Computed values

| Compound | Symmetry | Method | Site-resolved spin magnetic moment of W [μ_B] |
|---|---|---|---|
| monoclinic WCl4 | C2/m | r2SCAN+rVV10 | 0.00 |
| orthorhombic WTe2 | Pmn21 | HSEsol | 0.00 |
| monoclinic WO2 | - | optB86b-vdW | 0.00 |
| beta-tungsten oxide (W10O29) | - | hybrid DFT (HSE06) | 0.00 |